Simulation summary

According to DD-PBE0 on HSE06 geometries, an interstitial copper atom (Cu$_{\mathrm{i}}$) in quartz (SiO$_2$) [P3$_2$21] (charge 0, spin 1/2, about C2 symmetry, nucleus: O with 2 Si at 1.60 to 1.71 Å, 2.5 Å from the atom with the most spin, mean of 2 alike) (remark: this charge is never the stable one) has an isotropic ¹⁷O hyperfine coupling a of -137 MHz, an axial ¹⁷O hyperfine coupling b (A∥ = a + 2b) of -24.5 MHz, a quadrupole coupling eQVzz/h of ¹⁷O of -4.78 MHz and a net spin on the atom (in its Voronoi cell) of 0.153 electrons. At the r2SCAN on HSE06 geometries level, a platinum substitutional on zinc (Pt$_{\mathrm{Zn}}$) in zinc oxide ZnO (charge +1, spin 1/2, about Cs symmetry, nucleus: O with 4 Zn at 1.97 to 1.98 Å, 5.2 Å from the atom with the most spin, mean of 2 alike) (remark: rough, as it's sensitive to the k-mesh; in a test radical the isotropic part was over 25% off the all-electron value) shows an isotropic ¹⁷O hyperfine coupling a of -6.10 MHz and an axial ¹⁷O hyperfine coupling b (A∥ = a + 2b) of -1.50 MHz. At the PBEsol on HSE06 geometries level, a tin substitutional on hafnium (Sn$_{\mathrm{Hf}}$) in monoclinic HfO$_2$ (charge +1, spin 1/2, about C1 symmetry, nucleus: O with 2 Hf at 2.05 to 2.08 Å and 1 Sn at 2.10 Å, 2.71 Å from the atom with the most spin) shows an isotropic ¹⁷O hyperfine coupling a of -2.97 MHz, an axial ¹⁷O hyperfine coupling b (A∥ = a + 2b) of -10.4 MHz, a quadrupole coupling eQVzz/h of ¹⁷O of -1.11 MHz and a net spin on the atom (in its Voronoi cell) of 0.065 electrons. At the DD-PBE0 on HSE06 geometries level, an iron substitutional on hafnium (Fe$_{\mathrm{Hf}}$) in monoclinic hafnium zirconium oxide HfZrO$_4$ [Pc] (polar orthorhombic phase, Hf and Zr in alternate (001) planes, charge 0, spin 3, about C1 symmetry, nucleus: O with 2 Zr at 2.02 to 2.15 Å and 1 Fe at 2.03 Å, 2.03 Å from the atom with the most spin) (remark: a lower, rearranged state exists) shows an isotropic ¹⁷O hyperfine coupling a of -10.1 MHz, an axial ¹⁷O hyperfine coupling b (A∥ = a + 2b) of -2.64 MHz and a net spin on the atom (in its Voronoi cell) of 0.131 electrons. At the r2SCAN on HSE06 geometries level, a manganese substitutional on indium (Mn$_{\mathrm{In}}$) in cubic In$_2$O$_3$ (charge +1, spin 3/2, on the In site with 6 O at a mean 2.18 Å, about S6 symmetry, nucleus: O with 1 Mn at 1.96 Å and 3 In at 2.21 to 2.28 Å, 1.96 Å from the atom with the most spin, mean of 6 alike) (remark: in a test radical the isotropic part was over 25% off the all-electron value) shows an isotropic ¹⁷O hyperfine coupling a of -1.21 MHz and an axial ¹⁷O hyperfine coupling b (A∥ = a + 2b) of 2.79 MHz. According to r2SCAN on HSE06 geometries, a nitrogen substitutional on oxygen (N$_{\mathrm{O}}$) in theta-Al$_2$O$_3$ (charge +2, spin 1/2, on the O site with 3 Al at a mean 1.83 Å, about C1 symmetry, nucleus: O with 4 Al at 1.81 to 2.10 Å, 3.01 Å from the atom with the most spin) (remark: in a test radical the isotropic part was over 25% off the all-electron value) has an isotropic ¹⁷O hyperfine coupling a of -4.23 MHz and an axial ¹⁷O hyperfine coupling b (A∥ = a + 2b) of -2.49 MHz. According to PBEsol on HSE06 geometries, a silicon–lithium defect pair (Si$_{\mathrm{Ga}}$–Li$_{\mathrm{Zn}}$) in monoclinic indium gallium zinc oxide InGaZnO$_4$ [P2/m] (Ga and Zn ordered in rows, charge +1, spin 1/2, about C1 symmetry, nucleus: O with 1 Ga at 1.92 Å, 1 Li at 2.02 Å and 1 Zn at 2.03 Å, with the most spin) has an isotropic ¹⁷O hyperfine coupling a of -24.0 MHz, an axial ¹⁷O hyperfine coupling b (A∥ = a + 2b) of -83.4 MHz, a quadrupole coupling eQVzz/h of ¹⁷O of -7.45 MHz and a net spin on the atom (in its Voronoi cell) of 0.561 electrons. According to PBEsol on HSE06 geometries, a vacant germanium site (Va$_{\mathrm{Ge}}$) in rutile GeO$_2$ [P4$_2$/mnm] (charge 0, spin 1, about Cs symmetry, nucleus: O with 1 O at 1.23 Å and 2 Ge at 2.13 to 2.17 Å, 1.23 Å from the atom with the most spin) (remark: a lower, rearranged state exists; the state is in doubt; the ground state is unsure) has an isotropic ¹⁷O hyperfine coupling a of -7.70 MHz, an axial ¹⁷O hyperfine coupling b (A∥ = a + 2b) of 20.7 MHz, a quadrupole coupling eQVzz/h of ¹⁷O of -11.4 MHz and a net spin on the atom (in its Voronoi cell) of 0.465 electrons. At the r2SCAN on HSE06 geometries level, N on O's site next to interstitial H in anatase TiO2 [I41/amd] (charge +1, spin 1/2, about Cs symmetry, nucleus: O with 3 Ti at 1.83 to 2.01 Å, 4.28 Å from the atom with the most spin) (remark: this charge is never the stable one; in a test radical the isotropic part was over 25% off the all-electron value) shows an isotropic ¹⁷O hyperfine coupling a of -3.31 MHz and an axial ¹⁷O hyperfine coupling b (A∥ = a + 2b) of -3.36 MHz. At the PBEsol on HSE06 geometries level, an oxygen–magnesium divacancy (Va$_{\mathrm{O}}$–Va$_{\mathrm{Mg}}$) in magnesium oxide MgO (charge -1, spin 1/2, about C4v symmetry, nucleus: O with 6 Mg at 2.09 to 2.11 Å, 6.33 Å from the atom with the most spin, mean of 4 alike) shows an isotropic ¹⁷O hyperfine coupling a of -2.22 MHz, an axial ¹⁷O hyperfine coupling b (A∥ = a + 2b) of -0.13 MHz, a quadrupole coupling eQVzz/h of ¹⁷O of 0.10 MHz and a net spin on the atom (in its Voronoi cell) of 0.001 electrons. According to DFT-HSE06, a vacancy of O in hexagonal La2O3 [P-3m1] (charge +1, spin 1/2, on the O site with 6 La at a mean 2.73 Å, about D3d symmetry, nucleus: O with 6 La at 2.69 to 2.76 Å, 5.11 Å from the atom with the most spin, mean of 2 alike) has an isotropic ¹⁷O hyperfine coupling a of -0.52 MHz, an axial ¹⁷O hyperfine coupling b (A∥ = a + 2b) of -0.07 MHz, a quadrupole coupling eQVzz/h of ¹⁷O of 0.60 MHz, a field-gradient asymmetry η of 0.00 and a net spin on the atom (in its Voronoi cell) of 0.000 electrons. At the PBEsol on HSE06 geometries level, a hydrogen–carbon defect pair (H$_{\mathrm{i}}$–C$_{\mathrm{O}}$) in monoclinic ZrO$_2$ [P2$_1$/c] (charge 0, spin 1/2, on the O site with 3 Zr at a mean 2.09 Å, about C1 symmetry, nucleus: O with 4 Zr at 2.17 to 2.31 Å, 2.91 Å from the atom with the most spin) (remark: this charge is never the stable one) shows an isotropic ¹⁷O hyperfine coupling a of -8.18 MHz, an axial ¹⁷O hyperfine coupling b (A∥ = a + 2b) of -3.52 MHz and a net spin on the atom (in its Voronoi cell) of 0.025 electrons.